Computed values

[ωB97M-V/SMD//B3LYP-D4 with 12 explicit outer waters plus a DLPNO-CCSD(T) correction found without them] the aqueous equilibrium [Hf(OH)4(H2O)2] + C3H6O3 ⇌ [Hf(C3H4O3)(OH)2(H2O)3] + H2O, ligand, in any protonation state: L-lactate (remark: not checked against measurements, and ωB97M-V/SMD's mean absolute error on binding constants is 1.8 log units): log10 of the equilibrium constant at 25 °C = 9.5
[ωB97M-V/C-PCM//B3LYP-D4 with no outer waters] [Sb(OH)4]⁻ + C3H4O4 = [Sb(C3H2O4)(OH)2(H2O)]⁻ + H2O (aqueous), ligand, in any protonation state: malonate (remark: not checked against measurements, and ωB97M-V/SMD's mean absolute error on binding constants is 8.1 log units): log10 of the equilibrium constant at 25 °C = 9.6
[DLPNO-CCSD(T)/CBS//B3LYP-D4 plus ωB97M-V/SMD solvation with no outer waters] binding of neutral C4H6O5 to [WO2(OH)2(H2O)2] in water yielding [WO(C4H4O5)(OH)2] and 3 H2O, ligand, in any protonation state: L-malate (remark: not checked against measurements, and ωB97M-V/SMD's mean absolute error on binding constants is 8.1 log units): log10 of the equilibrium constant at 25 °C = 3.6
[ωB97M-V/SMD//B3LYP-D4 with no outer waters] complexation of aqueous [MoOF4(H2O)] by HF to form [MoOF4(HF)] with loss of H2O (remark: not checked against measurements, and ωB97M-V/SMD's mean absolute error on binding constants is 8.1 log units): log10 of the equilibrium constant at 25 °C = -6.5, standard Gibbs energy of reaction at 25 °C = 37.1 kJ/mol
[LC-ωPBE-D3(BJ)/SMD//B3LYP-D4 with no outer waters] VO2(H2O)4+ + C2H4O2 = VO2(C2H4O2)(H2O)3+ + H2O (aqueous), ligand, in any protonation state: acetate (remark: not checked against measurements, and ωB97M-V/SMD's mean absolute error on binding constants is 8.1 log units): log10 of the equilibrium constant at 25 °C = -0.3
[PBE0-D3(BJ)/SMD//B3LYP-D4 with 12 explicit outer waters] H⁺-consuming reaction of aqueous [Sb(OH)6]⁻ with Cl⁻ yielding [SbCl(OH)5]⁻ + H2O (remark: not checked against measurements, and ωB97M-V/SMD's mean absolute error on binding constants is 1.8 log units): log10 of the equilibrium constant at 25 °C = -0.6
[r2SCAN-D4/SMD//B3LYP-D4 with no outer waters] complexation of aqueous [NbOF3(H2O)2] by HF to form [NbF4(OH)(H2O)] with loss of H2O (remark: not checked against measurements, and ωB97M-V/SMD's mean absolute error on binding constants is 8.1 log units): log10 of the equilibrium constant at 25 °C = 3.8
[PBE0-D3(BJ)/SMD//B3LYP-D4 with 12 explicit outer waters] binding of neutral C2H6O2 to [TaO(OH)3(H2O)2] in water yielding [Ta(C2H4O2)(OH)3(H2O)] and 2 H2O, ligand, in any protonation state: ethylene glycol (remark: not checked against measurements, and ωB97M-V/SMD's mean absolute error on binding constants is 1.8 log units): log10 of the equilibrium constant at 25 °C = 6.5